At the r²SCAN+rVV10 level, HoAs (100) covered by YP (100) shows a work of separation per unit area of 1.92 J m-2, a shortest distance across the interface of 2.82 angstrom and a contact potential Vc of 0.06 eV.

At the r²SCAN+rVV10 level, BaSe (100) covered by V2AlC (0001) (remark: this method failed a lab check: work of separation) shows a work of separation per unit area of 1.36 J m-2.